We ran DD-RSH-CAM on a substitutional vanadium impurity at the Al site in α-AlF3 (remark: a further charge may be stable; this method missed its lab check) and found that its lowest stable charge is -1 e. When a substitutional Ni impurity at the Sb site in rhombohedral Sb2Te3 (R-3m) is calculated with r²SCAN+rVV10 with HSE06 band edges (remark: a charge may not be stable; a further charge may be stable; this method missed its lab check), the lowest stable charge is -3 e. When interstitial Co in CuAu-ordered Ga0.5Al0.5As (atomically ordered alloy) is calculated with r²SCAN with HSE06 band edges (remark: a lower state may be missing; a charge may not be stable; a further charge may be stable), the lowest stable charge is -1 e. When a substitutional Fe impurity at the Mo site in 2H-MoSe2 (P63/mmc) is calculated with DD-RSH-CAM (remark: a charge may not be stable; this method missed its lab check), the lowest stable charge is -4 e. We ran r²SCAN with HSE06 band edges on a substitutional As impurity at the Se site in ordered Mg0.25Zn0.75Se (P-43m) (atomically ordered alloy) (remark: a further charge may be stable; this method missed its lab check) and found that its lowest stable charge is -1 e. When a substitutional Au impurity at the Ba site in rhombohedral BaTiO3 (R3m) is calculated with DD-RSH-CAM (remark: this method missed its lab check), the lowest stable charge is -1 e. When a substitutional Pt impurity at the Mg site in normal spinel MgAl2O4 is calculated with DD-RSH-CAM (remark: a further charge may be stable), the lowest stable charge is -2 e. When interstitial Al in Te-I is calculated with HSE06 hybrid DFT (remark: a lower state may be missing; a charge may not be stable; a further charge may be stable; this method missed its lab check), the lowest stable charge is -1 e.